Ir4Rh3Ni4 (space group Immm, orthorhombic), 193Ir Mössbauer resonance by r2SCAN -> mean IS (vs. metallic Ir) 0.72 mm/s
NbIrSi (space group P21/m), 193Ir Mössbauer spectrum by r2SCAN -> mean IS (vs. metallic Ir) 0.11 mm/s
PdIr2RuLa6 (space group R3, rhombohedral), 193Ir Mössbauer resonance by r2SCAN -> mean IS (vs. metallic Ir) 3.38 mm/s
Y2NiIr3Ge4 (space group P-4m2), 193Ir Mössbauer spectrum by r2SCAN -> mean IS (vs. metallic Ir) 0.58 mm/s
Sn3GaIr4Y2 (space group P-4m2, tetragonal), 193Ir Mössbauer resonance by r2SCAN -> mean IS (vs. metallic Ir) -0.16 mm/s
Ir4La2GeAs3 (space group P-4m2, tetragonal), 193Ir Mössbauer resonance by r2SCAN -> mean IS (vs. metallic Ir) -0.46 mm/s
Ir4Rh3Cr2 (space group C2/m, monoclinic), 193Ir Mössbauer resonance by r2SCAN -> mean IS (vs. metallic Ir) 0.79 mm/s
Ir5Cr2V (space group Immm, orthorhombic), 193Ir Mössbauer resonance by r2SCAN -> mean IS (vs. metallic Ir) 0.87 mm/s
Ir3AgO9 (space group P2_1/m, monoclinic), 193Ir Mössbauer resonance by r2SCAN -> mean IS (vs. metallic Ir) 0.13 mm/s
Ga4Ir5W (space group P4/mmm, tetragonal), 193Ir Mössbauer resonance by r2SCAN -> mean IS (vs. metallic Ir) -0.57 mm/s
Ir5Ni (space group Cm, monoclinic), 193Ir Mössbauer resonance by r2SCAN -> mean IS (vs. metallic Ir) 0.16 mm/s
Ga3CuIr4Y2 (space group P-4m2, tetragonal), 193Ir Mössbauer resonance by r2SCAN -> mean IS (vs. metallic Ir) 0.53 mm/s
Ti2CrNiIr2Al2 (space group P-4m2), 193Ir Mössbauer spectrum by r2SCAN -> mean IS (vs. metallic Ir) 1.05 mm/s
Ir3Y2Ge5 (space group Cmc2_1, orthorhombic), 193Ir Mössbauer resonance by r2SCAN -> mean IS (vs. metallic Ir) 0.21 mm/s
Sn3InIr4Sr2 (space group P-4m2, tetragonal), 193Ir Mössbauer resonance by r2SCAN -> mean IS (vs. metallic Ir) -0.19 mm/s
Ga16Ir3La4 (space group P4/mmm, tetragonal), 193Ir Mössbauer resonance by r2SCAN -> mean IS (vs. metallic Ir) -0.26 mm/s
InIr2Y6 (space group Immm, orthorhombic), 193Ir Mössbauer resonance by r2SCAN -> mean IS (vs. metallic Ir) 2.28 mm/s
TiNb2Ir9 (space group P4/mmm), 193Ir Mössbauer spectrum by r2SCAN -> mean IS (vs. metallic Ir) 0.63 mm/s
Ir3Rh3Mo2 (space group Amm2, orthorhombic), 193Ir Mössbauer resonance by r2SCAN -> mean IS (vs. metallic Ir) 0.81 mm/s
Ir4Ca3Si4 (space group Immm, orthorhombic), 193Ir Mössbauer resonance by r2SCAN -> mean IS (vs. metallic Ir) 0.74 mm/s
Ir6Ta5Mg (space group Immm, orthorhombic), 193Ir Mössbauer resonance by r2SCAN -> mean IS (vs. metallic Ir) 0.81 mm/s
Ca3Ir3Ge8 (space group C2/m), 193Ir Mössbauer spectrum by r2SCAN -> mean IS (vs. metallic Ir) 0.01 mm/s
Ti3FeIr2GaAl2 (space group Amm2), 193Ir Mössbauer spectrum by r2SCAN -> mean IS (vs. metallic Ir) 1.26 mm/s
Ir2WTa (space group Pmma, orthorhombic), 193Ir Mössbauer resonance by r2SCAN -> mean IS (vs. metallic Ir) 0.82 mm/s
La2NiIr4Ge3 (space group P-4m2), 193Ir Mössbauer spectrum by r2SCAN -> mean IS (vs. metallic Ir) 0.23 mm/s
Ir5Zr2Si3 (space group Cmc2_1, orthorhombic), 193Ir Mössbauer resonance by r2SCAN -> mean IS (vs. metallic Ir) -0.16 mm/s
Ir3W (space group Pmmn, orthorhombic), 193Ir Mössbauer resonance by r2SCAN -> mean IS (vs. metallic Ir) 0.39 mm/s
Ir2BaSi2 (space group P2_1/c, monoclinic), 193Ir Mössbauer resonance by r2SCAN -> mean IS (vs. metallic Ir) 0.49 mm/s
Ga2Ir (space group Cmcm, orthorhombic), 193Ir Mössbauer resonance by r2SCAN -> mean IS (vs. metallic Ir) -0.21 mm/s
Ir2Mn (space group Pnma, orthorhombic), 193Ir Mössbauer resonance by r2SCAN -> mean IS (vs. metallic Ir) 0.47 mm/s
Ir4MgLa2Si3 (space group P-4m2, tetragonal), 193Ir Mössbauer resonance by r2SCAN -> mean IS (vs. metallic Ir) 0.74 mm/s
Ir3Si2 (space group P-3m1, trigonal), 193Ir Mössbauer resonance by r2SCAN -> mean IS (vs. metallic Ir) -0.46 mm/s